DFT results

| Crystal | Space group | Case | Functional | Remark | Result |
|---|---|---|---|---|---|
| ZrMoSe4 | P-6m2 | Te replacing Se (next to 3 Zr), site fraction 1/16 | GFN1-xTB (tight binding) | doubtful: it relaxed to a cell whose proportions differ from the given one's by over 8% | N(E) within ~0.4 eV of EF 0.446 states/eV per atom |
| Ti4CN | Cmmm | neutral N vacancy, 24-atom cell | DFT (r2SCAN) | - | N(E) within ~0.4 eV of EF 0.605 states/eV per atom |
| Y3Ni2PdAl3 | P-6 | - | DFT-PBE | - | N(E) within ~0.4 eV of EF 0.711 states/eV per atom; alloy formation enthalpy from the P-62m parent compounds YPdAl and YNiAl -7.032 meV per atom |
| Ti2V2GeSi7 | C2 | - | DFT-PBE | - | N(E) within ~0.4 eV of EF 0.376 states/eV per atom |
| orthorhombic Ag3Sn | - | - | DFT (r2SCAN) | - | N(E) within ~0.4 eV of EF 0.255 states/eV per atom |
| YB6 | Pm-3m | neutral C interstitial, 28-atom cell | DFT-PBEsol | - | N(E) within ~0.4 eV of EF 0.116 states/eV per atom |
| MoReS2Te2 | Imm2 | Cl replacing S (next to 2 Mo and 1 Re), site fraction 1/8 | DFT-PBEsol | doubtful | N(E) within ~0.4 eV of EF 0.338 states/eV per atom |
| FeCoB2 | Pmn21 | neutral Co-on-Fe antisite, 32 atoms/cell | DFT (r2SCAN) | - | N(E) within ~0.4 eV of EF 0.460 states/eV per atom; near-EF spin polarization -39.15 %; net magnetic moment of the simulation cell (spin only) 8.331 μB; largest atomic spin magnetic moment 1.716 μB |
| NiCo2SiGe | P-6m2 | with +1.5% equibiaxial strain parallel to (0001) in the ordered crystal's frame | DFT-PBE | - | N(E) within ~0.4 eV of EF 0.974 states/eV per atom |
| W3MoSi8 | Cmmm | - | PW91 | - | N(E) within ~0.4 eV of EF 0.130 states/eV per atom |
| cubic trivanadium silicide | - | Mn replacing vanadium, site fraction 1/24 | r²SCAN+rVV10 | - | N(E) within ~0.4 eV of EF 1.113 states/eV per atom |
| Hf2ZrCN2 | I4/mmm | Ti replacing Zr, site fraction 1/5 | r²SCAN+SOC | - | N(E) within ~0.4 eV of EF 0.223 states/eV per atom |